crystal & space group & case & functional & result \\
\hline
LaNi$_3$Ge$_3$ & C2/m & (113) facet, no spin & r2SCAN & work function 4.02 eV \\
ordered Hg$_{0.5}$Zn$_{0.5}$SnP$_2$ & I-4 & - & r2SCAN+rVV10 & total magnetic moment per atom 0.00 μB per atom \\